First-principles data

Q: What does DFT-PBEsol give for Bi1 O6 Sb1 Sr1 (space group P312, no. 149) (at p = 5 GPa)?
A: The lattice constant a is 5.404 Å, the lattice constant c is 5.143 Å, the density is 6.568 g/cm³, the mean distance to the nearest neighbour is 2.063 Å, the shortest distance from Bi to its first shell of neighbours is 2.101 Å and the longest distance from Bi to its first shell of neighbours is 2.101 Å.

Task: estimate the DFT-PBE result for Ni3 Ru3 Ti1 W1 (space group Pmm2, no. 25) (+4.5% (100) biaxial strain).
Answer: lattice constant a 3.478 Å, lattice constant b 3.927 Å, lattice constant c 7.918 Å, density 10.92 g/cm³, mean distance to the nearest neighbour 2.606 Å and shortest distance from Ti to its first shell of neighbours 2.623 Å

Task: estimate the DFT-PBEsol result for Al3 Eu2 Ga1 (space group R-3m, no. 166).
Answer: lattice constant a 5.575 Å, lattice constant c 13.79 Å, density 6.103 g/cm³ and mean distance to the nearest neighbour 2.950 Å

Task: estimate the DFT-PBE result for Mo6 Pb1 S4 Se4 (space group P-1, no. 2).
Answer: lattice constant a 6.691 Å, lattice constant b 6.790 Å, lattice constant c 6.799 Å, density 6.599 g/cm³, mean distance to the nearest neighbour 2.488 Å and shortest distance from Pb to its first shell of neighbours 2.891 Å